Computed values

| crystal | space group | system | experiment | method | remark | result |
|---|---|---|---|---|---|---|
| tetragonal TiAu₄S₄ | I-42m, No. 121 | - | - | DFT-PBEsol | - | E_form -0.2 eV per atom |
| hexagonal Zn₂PI | P-6m2, No. 187 | - | - | PET-OMAD-S (machine-learned potential) | - | atomic volume 20 Å3/atom |
| GaBNSb | P3m1 | - | - | LAK | - | electronic density of states near the Fermi level (within about 0.2 eV) 0.094 states/eV per atom |
| chalcopyrite silver aluminum sulfide | - | - | density = 3.94 g/cm³ (chalcopyrite), a = 5.707, c = 10.28 Å (chalcopyrite, 298 K) | DFT-PBEsol | - | density 3.983 g/cc; mean NN distance 2.327 angstrom; unit cell dimension a 5.632 angstrom; unit-cell edge length c 10.46 angstrom; average distance from the S site to its 4 nearest neighbors 2.388 angstrom |
| CoCl2 | - | sheet, +2% uniaxial strain in its plane, at right angles to a shortest lattice vector, other dimensions held | - | DFT-r2SCAN | - | net magnetization 1.0 μ_B/atom |
| rock-salt titanium nitride | Fm-3m, No. 225 | +3% strain along [001], no Poisson relaxation | - | MEAM (force field) | - | lowest Γ-point phonon frequency excluding acoustic modes (imaginary reported as negative) 381.3 cm-1 |
| monoclinic CoNiB₂ | P2₁/m, No. 11 | - | - | PET-OMat-S (machine-learned potential) | without LO-TO splitting | highest optical phonon frequency at Γ 739 cm-1 |
| PtNiCu2 | C2/m | +3% biaxial strain in the (010) plane | - | DFT-PBE | - | calculated E_gap 0.0 eV |